First-principles data

Pb single atom on pristine 1T-phase HfSe$_2$ monolayer, free-standing / RPBE on r2SCAN+rVV10 geometries (remark: the same calculation in r2SCAN+rVV10 missed its lab check; may not be converged) / binding energy (at its deepest site, against the free atom, positive if bound): 1.55 eV / energy relative to the free atom (at the transition state for passing through): 2.29 eV
one V atom on free-standing graphene with a single C vacancy whose 3 rim atoms are replaced by N / rev-vdW-DF2 on r2SCAN+rVV10 geometries (remark: the same calculation in r2SCAN+rVV10 missed its lab check) / binding energy (at its deepest site, against the free atom, positive if bound): 6.08 eV / energy relative to the free atom (at the transition state for passing through): -3.81 eV / energy relative to an adatom on the pristine sheet (at its deepest site): -4.82 eV / energy relative to an adatom on the pristine sheet (at the transition state for passing through): -2.54 eV
(2×1) phase of Cl-covered Ge(001), reaction P(SiH3)3(g) + Cl* → P(SiH3)2* + SiH3Cl(g) (exchange with a surface group; the two bonds swap partners) at a surface Ge atom, 2.56 nm² cell / r2SCAN+rVV10 (remark: not checked against measurements) / activation barrier (from the adsorbed state): 0.64 eV / transition-state energy (relative to the separated reactants): 0.29 eV / reverse barrier (from the adsorbed products): 0.75 eV / overall barrier (largest rise from any state to a later one, desorption included): 0.64 eV
three-step thermal ALD of IrAl on the Al/Ir-terminated (110) surface of IrAl with Ir(acac)3, AlI$_3$ and H$_2$ pulsed in that order, doses: 10 Pa for 2 s then 100 Pa for 10 s then 100 Pa for 10 s, with 5 s purges, acac: acetylacetonate / a mean-field microkinetic model on rev-vdW-DF2 (worse than guessing on published processes) (remark: this model missed its lab check; the model has no sink for the precursor's carbon, so any that stays limits growth; no growth of IrAl, with solid Al2O3 favoured; that may be false, as this functional puts deposition too far uphill) / net Al growth per cycle (100 °C): 0.00 atoms/nm² / net Ir growth per cycle (100 °C): 0.00 atoms/nm² / net Al growth per cycle (200 °C): 0.00 atoms/nm² / net Ir growth per cycle (200 °C): 0.00 atoms/nm²
a free-standing (101) film of 8 cation layers cut from polar orthorhombic (Pca21) ZrO2, polar axis c, with 4 H2O taken up on each face per 37 Å² cell / r2SCAN+rVV10 (remark: not checked against measurements; includes the effect of the field from its faces' net charge; it may have no barrier to the lower form; only metastable) / excess energy per surface area (mean of both faces, relative to the crystal and free H2O at 0 K): -0.316 J/m² / energy relative to the bulk monoclinic (P21/c) phase and free H2O at 0 K: -56.7 meV per cation / energy above the lowest structure found for this film: 53 meV per cation
w-Al$_{0.83}$Sc$_{0.17}$N:In with In at 8.33% of cation sites, stress-free, one quasi-random Al36Sc8In4N48 cell, uniform polarization reversal through the layered hexagonal structure / HSE06 on r2SCAN+rVV10 geometries (remark: not checked against measurements) / switching barrier: 183.6 meV per formula unit
gas-phase dissociative electron attachment e⁻ + AlMe(iBu) → Al(iBu) + CH3⁻ / B2GP-PLYP-D3(BJ)//ωB97X-D3(BJ) (remark: not checked against measurements) / thermochemical threshold energy at 0 K: 1.96 eV
amorphous Ta2O5 between TiN(001) electrodes, O atom (bonded to 1 Ta at 1.85 Å and 1 Ti at 1.93 Å with an angle of 107°; 2.0 Å into the amorphous Ta2O5 from the electrode's outer plane) in a stack / LAK ΔSCF on r2SCAN geometries (remark: atoms' shifts narrowly missed their lab check; one small model of the interface; the shift's zero is unsure by a few tenths of an eV) / core-level O 1s binding-energy shift (relative to the mean line 3 to 5.5 Å from the metal in the amorphous Ta2O5): -1.01 eV
reaction MoO(acac)2(OH)* → MoO(acac)2* + OH* on Mo(110), acac: acetylacetonate / harmonic transition-state theory on optB88-vdW//rev-vdW-DF2 (remark: the same calculation in rev-vdW-DF2 missed its lab check on barriers) / log10 of the forward rate constant in s⁻¹ (200 °C): 6.5 / log10 of the forward rate constant in s⁻¹ (300 °C): 7.7 / log10 of the forward rate constant in s⁻¹ (400 °C): 8.5 / log10 of the backward rate constant in s⁻¹ (300 °C, per site at unit coverages): 1.3
single gas-phase pair of neutral Sn and Ir atoms, lowest electronic state found, spin-unrestricted / scalar-relativistic r2SCAN / expectation value of S² (0.4 Å apart): 0.76 / expectation value of S² (0.45 Å apart): 1.12 / expectation value of S² (0.5 Å apart): 1.76 / expectation value of S² (0.6 Å apart): 0.75 / expectation value of S² (0.7 Å apart): 0.76 / expectation value of S² (0.8 Å apart): 0.76
gas-phase dissociation Mg(iPr)Cl → MgCl + iPr / CCSD(T)//ωB97X-D3(BJ) (remark: not checked against measurements) / bond dissociation energy at 0 K: 2.24 eV
gas-phase dissociation GaMe2(NHtBu)⁺ → GaMe(NHtBu) + CH3⁺ / ωB97M-V//ωB97X-D3(BJ) (remark: not checked against measurements) / dissociation energy at 0 K: 5.34 eV
the reaction CH3NC(CH3)NC* + O* → CH2NC(CH3)NC* + OH* on Ni(111) / optB88-vdW//rev-vdW-DF2 (remark: not checked against measurements) / reaction energy (each species adsorbed separately): 0.32 eV
gas-phase dissociation Ta(OEt)5 → Ta(OEt)4 + OEt / B2GP-PLYP-D3(BJ)//ωB97X-D3(BJ) (remark: not checked against measurements; a structure keeps a stray imaginary mode) / bond dissociation energy at 0 K: 4.63 eV
a-GaZnO (Ga:Zn = 1:2), O atom (bonded to 1 Ga and 2 Zn; to 1 Ga and 3 Zn without the defect; 3.08 Å from the defect) at an O vacancy (charge +2; the missing O was bonded to 2 Ga and 2 Zn; nearest metals Ga at 2.1 Å, Zn at 2.4 Å, Zn at 2.8 Å, Ga at 3.0 Å and Zn at 3.4 Å) / r²SCAN (remark: such values missed their lab check; a learned potential made the glass; includes a lasting rearrangement of the glass) / quadrupole coupling C_Q of ¹⁷O: 2.91 MHz / field-gradient asymmetry η: 0.77
Zn migration along the Σ5 (310)[001] symmetric tilt grain boundary in fcc Cu / RPBE (remark: the same calculation in r2SCAN missed its lab check; may depend on the cell's width) / activation energy including any defect formation (along [1-30]): 0.96 eV / activation energy in the easiest direction minus the bulk's: -0.92 eV / activation energy in the easiest direction minus the bulk's, plus the segregation energy: -1.09 eV